DFT results

crystal & case & theory & remark & result \\
\hline
Ru(0001), with a full layer of H in fcc hollows & C atom (in C8H21HfO4; bonded to 3 H and C; C-C 1.52 Å; one of 3 alike) of reacted Hf(OEt)4 (turned into C8H21HfO4 (with H from the slab, on Ru)), coverage 0.63 per nm² & r2SCAN on r2SCAN+rVV10 geometries & other products may be lower & C Bader charge (ground state) 0.07 e; Bader charge of C with the core hole (hole charge included) -1.10 e; Bader electron gain ΔN of the adsorbate in response to core ionization (overestimates the transferred charge) 0.26; spread of initial-state C 1s binding-energy shifts over like sites (maximum minus minimum) 0.11 eV \\
amorphous SiO2 with 4.1 F atoms/nm² & C atom (bonded to 3 H and N; one of 3 alike) of intact adsorbed NMe3, 0.69 nm⁻² coverage & r2SCAN on r2SCAN+rVV10 geometries & one small patch, and a learned potential made the glass; the surface is metastable, as it has a lower form & C Bader charge (ground state) 0.25 e; Bader charge of C with the core hole (hole charge included) -0.79 e; Bader electron gain ΔN of the adsorbate in response to core ionization (overestimates the transferred charge) 0.08; spread of initial-state C 1s binding-energy shifts over like sites (maximum minus minimum) 0.05 eV \\
clean GaAs(110) surface & C atom (bonded to 3 H and N; one of 4 alike) of intact adsorbed SiMe2(NMe2)2, 0.74 nm⁻² coverage & r2SCAN on r2SCAN+rVV10 geometries & - & C Bader charge (ground state) 0.41 e; Bader charge of C with the core hole (hole charge included) -0.75 e; Bader electron gain ΔN of the adsorbate in response to core ionization (overestimates the transferred charge) 0.11; spread of initial-state C 1s binding-energy shifts over like sites (maximum minus minimum) 0.46 eV \\
Si(100)-(2×1), with one F on each dimer atom & C atom (in C9H17HfN2; bonded to 3 H and N; one of 4 alike) of reacted HfCp(NMe2)3 (split into C9H17FHfN2 (with F from the slab, with no bond to the surface) and C2H6N (on Si)), coverage 0.85 per nm² & r2SCAN on r2SCAN+rVV10 geometries & other products may be lower & C Bader charge (ground state) 0.37 e; Bader charge of C with the core hole (hole charge included) -0.74 e; Bader electron gain ΔN of the adsorbate in response to core ionization (overestimates the transferred charge) 0.11; spread of initial-state C 1s binding-energy shifts over like sites (maximum minus minimum) 0.20 eV \\
clean Cu(111) & C atom (bonded to 3 H and C; one of 4 alike) of intact adsorbed (di-sec-butylamino)silane, 1.14 nm⁻² coverage & r2SCAN on r2SCAN+rVV10 geometries & the hole is probably overscreened in this small cell & Bader charge of C with the core hole (hole charge included) -1.10 e; Bader electron gain ΔN of the adsorbate in response to core ionization (overestimates the transferred charge) 0.47 \\
hydroxylated m-HfO2(-111) with terminal and bridging OH coverages of 2.3 and 2.3 nm⁻² & C atom (bonded to O and 3 C; one of 4 alike) of intact adsorbed Hf(OtBu)4, 0.57 nm⁻² coverage & r2SCAN on r2SCAN+rVV10 geometries & - & C Bader charge (ground state) 0.49 e; Bader charge of C with the core hole (hole charge included) -0.55 e; Bader electron gain ΔN of the adsorbate in response to core ionization (overestimates the transferred charge) 0.15; spread of initial-state C 1s binding-energy shifts over like sites (maximum minus minimum) 0.37 eV \\
clean Ir(111) & C atom (bonded to 3 H and C; one of 4 alike) of intact adsorbed Hf(NEtMe)4, 0.63 nm⁻² coverage & r2SCAN on r2SCAN+rVV10 geometries & the hole is probably overscreened in this small cell; a charge-transfer final state, so the main line may lie higher & Bader charge of C with the core hole (hole charge included) -1.11 e; Bader electron gain ΔN of the adsorbate in response to core ionization (overestimates the transferred charge) 0.52 \\
clean TiN(100) surface & C atom (in C10H24N3W; bonded to 3 H and C; one of 6 alike) of the adsorbed product of the step W(NtBu)2(NMe2)2 → W(NtBu)2(NMe2)* + NMe2*, 0.86 nm⁻² coverage & r2SCAN on r2SCAN+rVV10 geometries & the product may have lower forms; the hole is probably overscreened in this small cell & Bader charge of C with the core hole (hole charge included) -1.11 e; Bader electron gain ΔN of the adsorbate in response to core ionization (overestimates the transferred charge) 0.64 \\
hydroxylated (0001) surface of α-Al2O3 with a bridging OH density of 15.3 nm⁻² & C atom (in a molecule with no bond to the surface; bonded to 4 C; C-C 1.53 to 1.54 Å) of intact adsorbed 2,2,6,6-tetramethyl-3,5-heptanedione (enol), 0.73 nm⁻² coverage & r2SCAN on r2SCAN+rVV10 geometries & - & C Bader charge (ground state) 0.07 e; Bader charge of C with the core hole (hole charge included) -1.00 e; Bader electron gain ΔN of the adsorbate in response to core ionization (overestimates the transferred charge) 0.06 \\
InGaZnO4 (amorphous, 6.9 surface OH per nm²) & C atom (in C5H14NOSn; bonded to 3 H and C; one of 2 alike) of the adsorbed product of the step O-Sn(iPr)(NMe2)2* + H2O → O-Sn(iPr)(NMe2)(OH)* + HNMe2 (earlier: Sn(iPr)(NMe2)3 binds at O-H and loses NMe2 as HNMe2), 0.86 nm⁻² coverage & r2SCAN on r2SCAN+rVV10 geometries & one small patch, and a learned potential made the glass; the surface is metastable, as it has a lower form; the product may have lower forms & C Bader charge (ground state) -0.01 e; Bader charge of C with the core hole (hole charge included) -1.08 e; Bader electron gain ΔN of the adsorbate in response to core ionization (overestimates the transferred charge) 0.13 \\
clean Pt(111) & C atom (in C9H15Pt; bonded to 3 C and Pt) of the adsorbed product of the step Pt(MeCp)Me3 → C9H15Pt* + H* (Pt(MeCp)Me3 dissociates at a C-H bond of the ring's methyl), 0.94 nm⁻² coverage & r2SCAN on r2SCAN+rVV10 geometries & the program warned about the relaxation's electronic state; the product may have lower forms & C Bader charge (ground state) -0.11 e; Bader charge of C with the core hole (hole charge included) -1.18 e; Bader electron gain ΔN of the adsorbate in response to core ionization (overestimates the transferred charge) 0.79 \\
h-BN & B-site Al next to N-site C, at the measured lattice, charge +1, atom: C with 2 B at 1.50 Å and 1 Al at 1.91 Å, part of the defect & DFT (r2SCAN) & - & net Bader charge on C in the ground state -1.73 e \\
hydroxylated anatase TiO2(001) surface (4.7 terminal OH/nm²) & C atom (in C11H19O2Ti; bonded to 3 H and C; 2.1 Å above the adsorbate-free surface's top heavy atom; one of 2 alike) of the adsorbed product of the step O-Ti(C5Me5)(OMe)2* + H2O → O-Ti(C5Me5)(OH)(OMe)* + MeOH (earlier: Ti(C5Me5)(OMe)3 binds at O-H and loses OMe as MeOH), 0.78 nm⁻² coverage & r2SCAN on r2SCAN+rVV10 geometries & the real surface's full reconstruction is left out; the product may have lower forms & C Bader charge (ground state) 0.02 e; Bader charge of C with the core hole (hole charge included) -1.11 e; Bader electron gain ΔN of the adsorbate in response to core ionization (overestimates the transferred charge) 0.12 \\
clean GaN(10-10) surface & C atom (bonded to 3 H and N; one of 2 alike) of intact adsorbed HNMe2, 1.01 nm⁻² coverage & r2SCAN on r2SCAN+rVV10 geometries & - & C Bader charge (ground state) 0.32 e; Bader charge of C with the core hole (hole charge included) -0.79 e; Bader electron gain ΔN of the adsorbate in response to core ionization (overestimates the transferred charge) 0.17 \\
clean Mo(110) & C atom (bonded to H, 2 C and Ru, and to Mo of the surface; C-C 1.43 to 1.50 Å, C-Ru 2.25 Å, C-surface Mo 2.55 Å) of intact adsorbed (benzene)(1,3-cyclohexadiene)ruthenium, 0.89 nm⁻² coverage & r2SCAN on r2SCAN+rVV10 geometries & partly dissociated, with a bond stretched by over 18% & C Bader charge (ground state) -0.21 e; Bader charge of C with the core hole (hole charge included) -1.21 e; Bader electron gain ΔN of the adsorbate in response to core ionization (overestimates the transferred charge) 0.87 \\
clean Co(0001) & C atom (bonded to 2 N, and to Co of the surface) of intact adsorbed 1,3-dimethylimidazol-2-ylidene, 1.19 nm⁻² coverage & r2SCAN on r2SCAN+rVV10 geometries & - & C Bader charge (ground state) 0.78 e; Bader charge of C with the core hole (hole charge included) -0.15 e; Bader electron gain ΔN of the adsorbate in response to core ionization (overestimates the transferred charge) 0.83 \\